Compound	Symmetry	Theory	Result
LaYCu2Ge2	P-3m1	r2SCAN	average volume of lanthanum atoms by Bader partitioning 22.6 Å³; average volume of yttrium atoms by Bader partitioning 15.4 Å³; average volume of copper atoms by Bader partitioning 17.4 Å³; average volume of germanium atoms by Bader partitioning 25.1 Å³
Cs2AuIF8	Immm	r2SCAN	bandgap (r2SCAN, SOC not included) 2.00 eV
C12H12B2N4	P21/c	r2SCAN+rVV10	ΔH_f -0.16 eV atom⁻¹
Y4Mg5	I4/mmm	r2SCAN	average Bader charge of Y 0.76 e; average Bader charge of Mg -0.50 e
CsPb2PuBr8	P2/m	HSE06	calculated E_gap 3.29 eV
Ca2NiTaO6	P21/m	r2SCAN+U	Ca 3d contribution to N(E_F) in states per eV per Ca atom 0.011; Ni 3d contribution to N(E_F) in states per eV per Ni atom 0.36; Ta 5d contribution to N(E_F) in states per eV per Ta atom 0.018; O 2p contribution to N(E_F) in states per eV per O atom 0.21
Au3In	P63/mmc	r2SCAN	average volume of gold atoms by Bader partitioning 19.5 Å³; average volume of indium atoms by Bader partitioning 15.4 Å³
CuInAl4S8	R3m	r2SCAN	average Bader charge of Cu 0.56 e; average Bader charge of In 1.46 e; average Bader charge of Al 2.35 e; average Bader charge of S -1.43 e
In5Ga2	P-1	r2SCAN	unscreened Drude plasma frequency ħω_p 7.23 eV; smallest principal value of unscreened ħω_p 6.50 eV; lowest plasmon energy ħω_pl 11.55 eV; Q_LSP (−ε′/ε″) at 633 nm 1.7; absorptance averaged over the solar spectrum in the opaque limit 15 %; visible light transmittance of a 10 nm film 14 %
NaHg2F5	Cmcm	r2SCAN	ΔH_f -1.90 eV atom⁻¹
Sr2Nb2O7	Cmc21	r2SCAN	per-atom electron population of the occupied Nb(4d) states 2.6; Nb 4d-band center vs. VBM (occupied states) -3.44 eV; per-atom electron population of the occupied O(2p) states 5.0; O 2p-band center vs. VBM (occupied states) -2.00 eV
Y2Fe5Si4	Fmmm	r2SCAN	nearest-neighbour Fe–Si distance 2.27 angstrom; nearest-neighbour Y–Si distance 3.01 angstrom
ScCo2Zn4	I4/mmm	r2SCAN + spin-orbit coupling	magnetocrystalline anisotropy coefficient 0.26 MJ/m³; anisotropy energy E_ani 0.077 meV per magnetic atom
HfTi5N6	C2/m	r2SCAN	ratio of absorption cross-section to particle volume for a small sphere suspended in water at wavelengths of 400 to 700 nm 48 μm²/μm³; ratio of absorption cross-section to particle volume for a small sphere suspended in water at wavelengths of 700 to 1350 nm 1.5 μm²/μm³
TaV2B6	P6/mmm	r2SCAN	imaginary part of the dielectric constant due to interband transitions at 0.5 eV 88; imaginary part of the dielectric constant due to interband transitions at 0.75 eV 62; imaginary part of the dielectric constant due to interband transitions at 1 eV 43; imaginary part of the dielectric constant due to interband transitions at 1.25 eV 29; imaginary part of the dielectric constant due to interband transitions at 1.5 eV 21; imaginary part of the dielectric constant due to interband transitions at 2 eV 17
Zr23S32	P1	r2SCAN	calculated E_gap 0.00 eV